Computed values

V2P2O7 (C2/c) was studied in r2SCAN meta-GGA, where its largest atomic moment equals 2.24 μB, its magnetisation equals 0.00 T and its lead of parallel spins over the best other order equals -37 meV per magnetic atom.

Within r2SCAN meta-GGA, hexagonal NiBe3Al2 intermetallic (No. 194) is found to have a magnetic moment of 0.00 μB per atom.

tetragonal LiAg6Au intermetallic (No. 123) was studied in r2SCAN meta-GGA, where its magnetic moment equals 0.00 μB per atom.

tetragonal BaLa2S2F4 (No. 139) was studied in r2SCAN meta-GGA, where its volume equals 19.2 Å³ per atom.

rhombohedral Al3O3(PO4) (No. 160) was studied in HSE06 hybrid DFT, where its theoretical least direct gap equals 7.49 eV.

Within the free ion's multiplets, monoclinic Sm2Au9Al3 intermetallic (No. 15) is found to have a free f ion's effective moment at 300 K of 1.6 μB.

tetragonal Hf4SnGe3Te4 (No. 111) was studied in r2SCAN meta-GGA, where its phonon-limited resistivity at 300 K equals 19.0 μΩ cm.

Within r2SCAN meta-GGA, the (10-10) surface of Be3Si2O7 (R32) is found to have a surface energy of 0.82 J/m².

A (-221) slab of triclinic cesium thallium tin sulfide (CsTl3Sn4S6) (No. 2) was studied in r2SCAN+rVV10, where its surface energy equals 0.32 J/m².

A (100) slab of cubic RbAu intermetallic (No. 225) was studied in r2SCAN meta-GGA, where its surface energy equals 0.12 J/m².

Within r2SCAN meta-GGA, a rhombohedral Tl3TeO6(3-1-21) slab (No. 146) is found to have a surface energy of 0.31 J/m².

Within r2SCAN meta-GGA, tetragonal PmPt2B2C (No. 123) is found to have a volume of 13.2 Å³ per atom.

Within r2SCAN meta-GGA, monoclinic nickel cobalt oxide (NiCoO2) (No. 11) is found to have a formation energy of -1.08 eV per atom.

A (100) slab of cubic actinium arsenide (AcAs) (No. 225) was studied in r2SCAN+rVV10, where its surface energy equals 0.73 J/m².

cubic PtAg3 intermetallic (No. 221) was studied in r2SCAN meta-GGA, where its density equals 12.95 g/cm³, its energy above competing phases equals 27 meV/atom, its cohesive energy equals 3.59 eV/atom and its states at Fermi level equals 0.30 per eV per atom.

Within HSE06 hybrid DFT, monoclinic strontium praseodymium niobium oxide (Sr2Pr3Nb3O14) (No. 5) (remark: 4f levels left out) is found to have a theoretical least direct gap of 4.56 eV.

Within an independent-particle absorption spectrum (r2SCAN, shifted to HSE06's gap), RaSc2O4 (Pnma) is found to have a long-wave birefringence by independent particles of 0.056, a spread of the onset of absorption between polarisations of 0.20 eV, a long-wave refractive index by independent particles of 2.04, an electronic permittivity by independent particles of 4.16, an absorption coefficient at 589 nm of 0.00 per μm and a birefringence at 589 nm, if that lies below the direct gap of 0.059.

orthorhombic RuIr2ZnGa2Ge2 (No. 52) was studied in HSE06 hybrid DFT, where its theoretical band gap equals 0.10 eV.

1T'''-MoS2 was studied in r2SCAN+rVV10, where its bulk modulus equals 51 GPa. As measured, MoS2 (P63/mmc) has a bulk modulus of 53.4 GPa.

rhombohedral Ge2Se3 (No. 166) was studied in r2SCAN+rVV10, where its plasma frequency along a equals 4.18 eV, its plasma frequency along b equals 4.18 eV, its plasma frequency along c equals 2.78 eV and its highest plasma frequency of any direction equals 4.18 eV.

MgZn3O4 (P-43m) (temperature: 300, grain: 20) was studied in Boltzmann equation in PET-MAD, on a structure that the potential relaxed and DFT didn't, where its share of the lattice thermal conductivity that is tunnelling between modes at 300 K by the Boltzmann equation in a learned potential equals 1.39 %, its share of the heat-carrying phonons' scattering that is by four-phonon collisions at 300 K by the Boltzmann equation in a learned potential equals 8.4 %, its free path beyond which half of the heat is carried at 300 K by the Boltzmann equation in a learned potential equals 159.3 nm, its lattice thermal conductivity along a at 300 K by the Boltzmann equation in a learned potential equals 38.75 W/(m K), its lattice thermal conductivity along b at 300 K by the Boltzmann equation in a learned potential equals 38.75 W/(m K) and its lattice thermal conductivity along c at 300 K by the Boltzmann equation in a learned potential equals 38.75 W/(m K).

Within r2SCAN meta-GGA, cubic niobium carbide (NbC7) (No. 215) is found to have a magnetic moment of 0.00 μB per atom.

triclinic iron platinum oxide (Fe2Pt2O7) (No. 2) was studied in r2SCAN+U, where its largest atomic moment equals 3.90 μB, its magnetisation equals 0.00 T and its lead of parallel spins over the best other order equals -57 meV per magnetic atom.

Within r2SCAN+U with independent particles and r2SCAN+U's gap, where absorption reaches 1 per μm, orthorhombic titanium oxide (Ti2O3) (No. 73) (remark: 0.37 eV above the gap) is found to have a photon energy at which absorption reaches 1 per μm of 1.02 eV.